Simulation summary

crystal; space group; system; method; remark; result
a-ZrO2/a-Al2O3 stack; -; "Zr atom (bonded to 6 O at 2.01 to 2.15 Å; 2.2 Å from the defect's centre; 4.7 Å into the amorphous ZrO2 from the other interface) at an O vacancy (charge +2; 5.5 Å into the amorphous ZrO2 from the interface) in a stack"; r2SCAN ΔSCF on HSE06 geometries; "atoms' shifts narrowly missed their lab check; one small model of the interface; includes a wider rearrangement of the stack"; XPS binding-energy shift of Zr 3d from the same atom's defect-free value 0.15 eV
interface model of orthorhombic Hf0.5Zr0.5O2(100) on a-SiO2; -; "Zr atom (bonded to 6 O at 2.04 to 2.30 Å and 1 Si at 2.76 Å; 2.1 Å from the defect's centre; 1.3 Å into the orthorhombic Hf0.5Zr0.5O2 from the interface) at an O vacancy (charge -2; 0.4 Å into the orthorhombic Hf0.5Zr0.5O2 from the interface) in a stack"; r2SCAN ΔSCF on HSE06 geometries; "atoms' shifts narrowly missed their lab check; one small model of the interface; the alloy is an ordered stand-in"; XPS binding-energy shift of Zr 3d from the same atom's defect-free value -1.92 eV
wurtzite AlN; P63mc; O on N's site next to Zr on Al's site, charge -2, atom: Zr with 1 O at 2.10 Å and 4 N at 2.14 to 2.94 Å, part of the defect; HSE06 ΔSCF on r2SCAN geometries; such values missed their lab check, which had only other elements; ΔEB(Zr 3d) relative to Zr_Al (q = +1) -3.53 eV
m-ZrO2; -; chlorine substituting for oxygen next to a zirconium vacancy (Cl_{O}–V_{Zr}), charge -1, on the O site with 3 Zr at 2.05 to 2.16 Å, atom: Zr with 6 O at 1.94 to 2.26 Å and 1 Cl at 2.94 Å, 2.3 Å from the defect; HSE06 ΔSCF on r2SCAN geometries; such values missed their lab check, which had only other elements; binding-energy shift of the Zr 3d photoemission peak from its position in the defect-free material -0.26 eV